With r2SCAN, we obtain for tantalum arsenide (TaAs) (I4$_1$md) a g(E$_F$) of 0.045 per eV per atom. With r2SCAN, we obtain for CoRh6Ga (C2/m) a g(E$_F$) of 0.73 per eV per atom. Calculations on Sr$_2$GaGeTe$_5$ (Cmc2$_1$) with r2SCAN+rVV10 yield a g(E$_F$) of 0.34 per eV per atom. With r2SCAN, we obtain for K8Au2OSe (Cmmm) a g(E$_F$) of 0.28 per eV per atom. Calculations on Sr$_8$Rh$_5$ (Pm-3m) with r2SCAN yield a g(E$_F$) of 0.84 per eV per atom. With r2SCAN, we obtain for Rh$_3$BiTe (Pmc2$_1$) a g(E$_F$) of 0.62 per eV per atom. Calculations on La2IrAgGa (P21/m) with r2SCAN yield a g(E$_F$) of 0.72 per eV per atom. With r2SCAN, we obtain for CaEu$_2$MoO$_6$ (P2$_1$/c) a g(E$_F$) of 0.40 per eV per atom. With r2SCAN, we obtain for CrMnFeSb (F-43m) a g(E$_F$) of 0.28 per eV per atom. Calculations on Fe$_4$RuRh$_{15}$ (P4/mmm) with r2SCAN yield a g(E$_F$) of 0.85 per eV per atom. With r2SCAN, we obtain for HfZr$_2$Bi (I-4) a g(E$_F$) of 0.55 per eV per atom. With r2SCAN, we obtain for NbV4Ir5 (P4/mmm) a g(E$_F$) of 0.76 per eV per atom. Calculations on Mg$_3$Ag$_7$Zn$_2$ (I4/mmm) with r2SCAN yield a g(E$_F$) of 0.28 per eV per atom. With r2SCAN, we obtain for BaIr2Zn (R-3m) a g(E$_F$) of 0.67 per eV per atom. Calculations on La$_2$Pt$_4$Ga$_3$Bi (P-4m2) with r2SCAN yield a g(E$_F$) of 0.50 per eV per atom. With r2SCAN, we obtain for LaIrCuSi$_2$ (I-4m2) a g(E$_F$) of 0.47 per eV per atom. With r2SCAN, we obtain for CrRu$_6$Al$_5$ (Cmmm) a g(E$_F$) of 0.55 per eV per atom. Calculations on La$_5$RuIn$_2$ (Pbam) with r2SCAN yield a g(E$_F$) of 0.91 per eV per atom. With r2SCAN, we obtain for La$_8$CoNiIr$_2$ (Cmmm) a g(E$_F$) of 0.76 per eV per atom. With r2SCAN+rVV10, we obtain for BaSnBi (Immm) a g(E$_F$) of 0.40 per eV per atom. With r2SCAN, we obtain for Hf$_6$RuIn$_2$ (P-62m) a g(E$_F$) of 1.00 per eV per atom. With r2SCAN, we obtain for La2Pd3AgSn4 (P-4m2) a g(E$_F$) of 0.44 per eV per atom. Calculations on CaMgAg4In2 (R-3m) with r2SCAN yield a g(E$_F$) of 0.34 per eV per atom. With r2SCAN, we obtain for CaRhPtSi2 (I-4m2) a g(E$_F$) of 0.47 per eV per atom.